{"compound": "CH3CCHC(CH3)O adsorbate on Al/Cu-terminated η2-CuAl(001) slab (axes b < c < a)", "method": "rev-vdW-DF2", "q_Bader(ads) [e]": -1.78, "ΔΦ upon adsorption (1 adsorbate per 1.23 nm²) [eV]": -0.25, "highest harmonic vibrational frequency of the adsorbate [1/cm]": 3039}
{"compound": "hexagonal La2O3", "space_group": "P-3m1", "system": "S on O's site next to a vacancy of O, in the lowest form on its migration path", "method": "HSE06", "remark": "not checked against measurements", "defect relaxation volume in charge state +2 at EF = E_VBM [Å^3]": 21.8, "relaxation volume ΔV_rel of the +2 charge state, Fermi energy at the conduction band edge [Å^3]": 23.4}
{"compound": "amorphous ternary oxide containing gallium and zinc in a mole ratio of 1 to 2", "system": "H atom (neighbours Ga at 1.58 Å (which has 3 O); nearest O at 2.63 and 2.64 Å; H at 1.88 Å) at an O vacancy holding two H (charge +2; as one H on metal and a hydroxyl; the missing O was bonded to 1 Ga and 3 Zn; nearest metals Ga at 1.7 Å, Zn at 2.3 Å, Zn at 2.8 Å, Zn at 3.0 Å and Zn at 3.4 Å)", "method": "HSE06 on r²SCAN geometries", "remark": "such values missed their lab check, which had only other elements; a learned potential made the glass", "²H C_Q [MHz]": 0.074, "quadrupole asymmetry parameter η": 0.12}
{"compound": "NiSi", "space_group": "Pnma", "system": "interstitial Br, Br takes a site of Si and pushes that atom out, under 1 bar of Br2, if no compound forms", "method": "PBEsol on rescaled r²SCAN geometries", "remark": "not checked against measurements; the small cell strains the interstitial, raising its energy", "log10 of the bromine solubility (atoms per host atom) at 100 °C": -74.6, "log10 of the bromine solubility (atoms per host atom) at 400 °C": -43.5, "log10 of the bromine solubility (atoms per host atom) at 800 °C": -29.0}
{"compound": "amorphous Ga2O3", "system": "O atom (bonded to 3 Ga; 2.83 Å from the defect) at an O vacancy holding two H (charge 0; as two H on metals; the missing O was bonded to 3 Ga; nearest metals Ga at 1.9 Å, Ga at 2.2 Å, Ga at 2.6 Å, Ga at 2.7 Å and Ga at 2.9 Å)", "method": "r²SCAN", "remark": "such values missed their lab check; a learned potential made the glass", "¹⁷O C_Q [MHz]": 5.48, "quadrupole asymmetry parameter η": 0.31}
{"compound": "single Ni atom adsorbed on the Mo(110) surface at a biaxial tensile strain of 3%", "method": "transition-state theory on r²SCAN+rVV10", "remark": "not checked against measurements", "jump rate per path along the easiest diffusion direction at 25 °C [s⁻¹]": 140000, "jump rate per path along the easiest diffusion direction at 100 °C [s⁻¹]": 3.4e+06, "jump rate per path along the easiest diffusion direction at 250 °C [s⁻¹]": 1.3e+08, "jump rate per path along the easiest diffusion direction at 400 °C [s⁻¹]": 1e+09}
{"compound": "Nb", "space_group": "Im-3m, #229", "system": "freestanding 3.99 nm thick membrane with (110) surface orientation, made, 17-monolayer film, J ∥ [1-1-1], 300 K", "method": "RPBE on rescaled r²SCAN geometries", "remark": "not checked against measurements; a lower magnetic state may have been missed", "ballistic conductance per unit width at E − EF = -0.2 eV [G₀/nm]": 82.3, "ballistic conductance per unit width at E − EF = -0.1 eV [G₀/nm]": 81.6, "ballistic conductance per unit width at E − EF = +0.1 eV [G₀/nm]": 71.8, "ballistic conductance per unit width at E − EF = +0.2 eV [G₀/nm]": 66.6}
{"compound": "amorphous InGaZnO4 surface carrying 6.9 × 10¹⁴ OH/cm²", "system": "band of the bend of NH bonded to C and Si (mixed with the antisymmetric deformation of CH3 bonded to C; the higher in wavenumber of 2 such; one mode per cell) at the reacting site before the step O-H* + O-SiH2(NHtBu)* → (O)2SiH2* + tBuNH2 (earlier: SiH2(NHtBu)2 binds at O-H and loses NHtBu as tBuNH2), 1.2 nm² supercell", "method": "rev-vdW-DF2", "remark": "not checked against measurements; one small patch, and a learned potential made the glass", "out-of-plane IR intensity per cell [km/mol]": 0.2}